Formula	System	Method	Remark	Zn 1s XPS binding energy shift (initial-state approximation) referenced to the mean of all Zn sites in the defect-free film [eV]	ΔE<sub>B</sub>(Zn 1s, initial state) with respect to the same site in the defect-free cell [eV]
amorphous In-Zn-O with In:Zn = 1:3	Zn atom (bonded to 5 O; 2.73 Å from the defect) at an O vacancy with one H 2.2 Å away (charge -1; as H on metal; the missing O was bonded to 1 In and 3 Zn; the metals nearest to the vacant site are Zn at 1.6 Å, In at 1.9 Å, Zn at 2.1 Å, Zn at 2.2 Å and Zn at 3.2 Å)	DFT-r2SCAN	not checked against measurements; a learned potential made the glass; the structure isn't a minimum in HSE06; it may ionize in a larger cell; metals trap two of the electrons, and in HSE06 such forms are almost never as stable as charge +1; without the cell's charged background, about 0.2 eV higher per unit of positive charge; with the core hole its sign may differ	-0.21	-0.04
amorphous Ga-Zn-O with Ga:Zn = 1:2	Zn atom (with a share of the trapped electrons; neighbours O at 1.97, 2.05 and 2.22 Å; nearest metal Zn at 2.34 Å; 2.39 Å from the defect) at interstitial H (charge -1; as a hydroxyl; nearest metals Zn at 2.2 Å, Zn at 2.4 Å, Zn at 2.4 Å, Zn at 2.4 Å and Zn at 2.7 Å)	DFT-r2SCAN	not checked against measurements; a learned potential made the glass; metals trap two of the electrons, and in HSE06 such forms are almost never as stable as charge +1; includes a lasting rearrangement of the glass; without the cell's charged background, about 0.2 eV higher per unit of positive charge; with the core hole its sign may differ	0.32	-0.17
amorphous Ga-Zn-O with Ga:Zn = 1:5	Zn atom (bonded to 4 O and 1 H; to 5 O without the defect; 2.09 Å from the defect) at an O vacancy holding one H (charge +1; as H on metal; the missing O was bonded to 1 Ga and 3 Zn; nearest metals Zn at 1.7 Å, Zn at 2.1 Å, Zn at 2.2 Å, Ga at 3.0 Å and Zn at 3.4 Å)	DFT-r2SCAN	not checked against measurements; a learned potential made the glass; without the cell's charged background, about 0.2 eV higher per unit of positive charge; with the core hole its sign may differ	0.11	0.47
amorphous In-Zn oxide (In:Zn = 1:2)	Zn atom (bonded to 4 O; 3.31 Å from the defect) at an O vacancy with one H 2.9 Å away (charge -1; as H on metal; the missing O was bonded to 1 In and 3 Zn; the metals nearest to the vacant site are Zn at 1.5 Å, Zn at 1.6 Å, Zn at 1.9 Å, In at 2.7 Å and In at 2.9 Å)	DFT-r2SCAN	not checked against measurements; a learned potential made the glass; metals trap two of the electrons, and in HSE06 such forms are almost never as stable as charge +1; without the cell's charged background, about 0.2 eV higher per unit of positive charge; with the core hole its sign may differ	-0.02	0.17
amorphous Ga-Zn oxide (Ga:Zn = 1:1)	Zn atom (bonded to 4 O; 3.83 Å from the defect) at interstitial H (charge +1; as a hydroxyl; nearest metals Ga at 2.4 Å, Zn at 2.6 Å, Ga at 2.7 Å, Zn at 2.9 Å and Ga at 3.1 Å)	DFT-r2SCAN	not checked against measurements; a learned potential made the glass; without the cell's charged background, about 0.2 eV higher per unit of positive charge; with the core hole its sign may differ	0.01	0.12
amorphous InGaZnO_x (In/Ga/Zn molar ratio 1/3/6)	Zn atom (with a share of the trapped electrons; neighbours O at 1.94, 1.98 and 1.99 Å; nearest metal Zn at 2.39 Å; 3.46 Å from the defect) at interstitial H (charge -1; as a hydroxyl; nearest metals Zn at 2.2 Å, Zn at 2.4 Å, Ga at 2.4 Å, Zn at 2.7 Å and Zn at 2.8 Å)	DFT-r2SCAN	not checked against measurements; a learned potential made the glass; metals trap two of the electrons, and in HSE06 such forms are almost never as stable as charge +1; includes a lasting rearrangement of the glass; without the cell's charged background, about 0.2 eV higher per unit of positive charge; with the core hole its sign may differ	0.31	0.78